Simulation summary

Task: estimate the harmonic transition-state theory on optB88-vdW//rev-vdW-DF2 result for the elementary step RhCl(PF₃)* → RhCl* + PF₃* on Rh(111) at an N precoverage of 6.0 nm⁻² (slab cell with a surface area of 1.01 nm²) (remark: the same calculation in rev-vdW-DF2 missed its lab check on clean surfaces' barriers; the layer rearranges into a lower form than its reference; the layer has a lower arrangement that the search missed).
Answer: lg(k_rev/s⁻¹) at 300 °C, site-normalised, unit coverages 1.3

Task: estimate the harmonic transition-state theory on rev-vdW-DF2 result for the reaction SiH3SiH2* → SiH3* + SiH2* on Si/Ti-terminated C54-TiSi2(131) (axes a < b < c) (remark: this method missed its lab check on barriers).
Answer: lg(k_rev/s⁻¹) at 300 °C, site-normalised, unit coverages 6.2

Q: What does harmonic transition-state theory on rev-vdW-DF2 give for the Langmuir–Hinshelwood step Si₂H₆* + F* → SiH₃SiH₂* + HF* on the (110) surface of Mo precovered with 7.1 F per nm² (slab cell with a surface area of 1.12 nm²) (remark: this method missed its lab check on clean surfaces' barriers; the layer rearranges into a higher form than its reference, and a lower one may exist; an adsorbed state may be short-lived; an adsorbate has partly split)?
A: The lg(k_rev/s⁻¹) at 300 °C, site-normalised, unit coverages is 0.3.

Task: estimate the harmonic transition-state theory on optB88-vdW//rev-vdW-DF2 result for the reaction Mo(NH2)(CO)2* → Mo(NH2)(CO)* + CO* on Mo/N-terminated β-Mo2N(001) (remark: the same calculation in rev-vdW-DF2 missed its lab check on barriers).
Answer: lg(k_rev/s⁻¹) at 300 °C, site-normalised, unit coverages 7.8

Task: estimate the harmonic transition-state theory on optB88-vdW//rev-vdW-DF2 result for the reaction NbCp(CO)4* → Nb(CO)4* + (Cp)* on Si-terminated NbSi2(10-12) (remark: the same calculation in rev-vdW-DF2 missed its lab check on barriers; the surface itself rearranges; the barrier may be far too high, as the path may not begin at the reactant's lowest pose).
Answer: lg(k_rev/s⁻¹) at 300 °C, site-normalised, unit coverages -2.0

Q: What does harmonic transition-state theory on optB88-vdW//rev-vdW-DF2 give for the reaction SiH4* → SiH3* + H* on Ru(0001) precovered with 2.5 acac per nm² (1.59 nm² cell, acac: acetylacetonate) (remark: the same calculation in rev-vdW-DF2 missed its lab check on clean surfaces' barriers; may be too fast, as any rise to the separated fragments isn't counted)?
A: The lg(k_rev/s⁻¹) at 300 °C, site-normalised, unit coverages is 8.7.

Task: estimate the harmonic transition-state theory on rev-vdW-DF2 result for the reaction AlCpI2* → AlI2* + (Cp)* on Al-terminated θ-CuAl2(001) (remark: this method missed its lab check on barriers).
Answer: lg(k_rev/s⁻¹) at 300 °C, site-normalised, unit coverages 6.8 and common logarithm of the reaction probability per molecule striking the surface from the gas at 300 °C 0.0

Task: estimate the harmonic transition-state theory on r2SCAN+rVV10//rev-vdW-DF2 result for the reaction Ru(CH₃)Cl₃* + H* → RuCl₃* + CH₄* on Al-terminated RuAl(100) (remark: the same calculation in rev-vdW-DF2 missed its lab check on barriers; a bond is so stretched that an adsorbate may be little more than its pieces).
Answer: lg(k_rev/s⁻¹) at 300 °C, site-normalised, unit coverages 6.4

Q: What does harmonic transition-state theory on rev-vdW-DF2 give for the dissociation of adsorbed CH₃C(CH₂)(CH₃)N into adsorbed CH₃C(CH₃)N and CH₂ on the Si-terminated TaSi₂(101̄2) surface (remark: this method missed its lab check on barriers; the surface itself rearranges; the barrier may be far too high, as the path may not begin at the reactant's lowest pose)?
A: The lg(k_rev/s⁻¹) at 300 °C, site-normalised, unit coverages is 3.0.

Q: What does harmonic transition-state theory on RPBE//rev-vdW-DF2 give for the bond scission of adsorbed SiI₂OH that gives SiI₂* and OH* on Si-terminated WSi₂(112) with the tetragonal crystal structure (remark: a pose with a barely broken bond is lower; no saddle, as the path falls straight to the products)?
A: The lg(k_rev/s⁻¹) at 300 °C, site-normalised, unit coverages is 8.6.

Task: estimate the harmonic transition-state theory on optB88-vdW//rev-vdW-DF2 result for *AlClI₃ → *AlClI₂ + *I on the Al/Rh-terminated RhAl(110) facet (remark: the same calculation in rev-vdW-DF2 missed its lab check on barriers; a pose with a barely broken bond is lower; the saddle is mainly another motion than the bond's breaking; further bonds break past the saddle).
Answer: lg(k_rev/s⁻¹) at 300 °C, site-normalised, unit coverages 4.9

Q: What does harmonic transition-state theory on rev-vdW-DF2 give for surface decomposition of SiIOH* to SiOH* + I* on the Si termination of tetragonal-phase MoSi₂(112) (remark: this method missed its lab check on barriers; the surface itself rearranges)?
A: The lg(k_rev/s⁻¹) at 300 °C, site-normalised, unit coverages is 9.2.

Q: What does harmonic transition-state theory on RPBE//rev-vdW-DF2 give for the reaction Ta(NH)I5* + H* → Ta(NH)I4* + HI* on N-terminated ε-TaN(10-11) (remark: the barrier may be far too high, as the path may not begin at the reactant's lowest pose; probably too high; only an estimate, as no saddle converged)?
A: The lg(k_rev/s⁻¹) at 300 °C, site-normalised, unit coverages is -9.4.

Task: estimate the harmonic transition-state theory on RPBE//rev-vdW-DF2 result for the reaction AlH2(Cp)* → AlH2* + (Cp)* on Al-terminated γ-TiAl(110).
Answer: lg(k_rev/s⁻¹) at 300 °C, site-normalised, unit coverages 9.7 and common logarithm of the reaction probability per molecule striking the surface from the gas at 300 °C -0.2

Q: What does harmonic transition-state theory on RPBE//rev-vdW-DF2 give for the reaction Al(iPr-amd)(C2H5)2* → Al(iPr-amd)(C2H5)* + C2H5* on Al/Ni-terminated NiAl(110) (iPr-amd: N,N'-diisopropylacetamidinate)?
A: The lg(k_rev/s⁻¹) at 300 °C, site-normalised, unit coverages is 3.9 and the common logarithm of the reaction probability per molecule striking the surface from the gas at 300 °C is -22.9.

Q: What does harmonic transition-state theory on rev-vdW-DF2 give for *Ti(NH₃)Br₄ → *Ti(NH₃)Br₃ + *Br on the N/Ti-terminated TiN(100) facet (remark: this method missed its lab check on barriers; a lower minimum than the products' lies just after the saddle)?
A: The lg(k_rev/s⁻¹) at 300 °C, site-normalised, unit coverages is 10.2.

Task: estimate the harmonic transition-state theory on RPBE//rev-vdW-DF2 result for the SiH₃F* → SiH₂F* + H* step on the Si-terminated IrSi(011) slab (axes b < a < c) (remark: it probably has a faster way to split; DFT didn't follow the whole path; the saddle is mainly another motion than the bond's breaking).
Answer: lg(k_rev/s⁻¹) at 300 °C, site-normalised, unit coverages 0.9 and common logarithm of the reaction probability per molecule striking the surface from the gas at 300 °C -4.6

Q: What does harmonic transition-state theory on rev-vdW-DF2 give for the reaction SiHC(CH3)(NCH3)2* → Me-amd* + SiH* on Ir(111) (Me-amd: N,N'-dimethylacetamidinate) (remark: this method missed its lab check on barriers; no saddle, as the path falls straight to the products; a reactant or product has no intact minimum)?
A: The lg(k_rev/s⁻¹) at 300 °C, site-normalised, unit coverages is -4.5.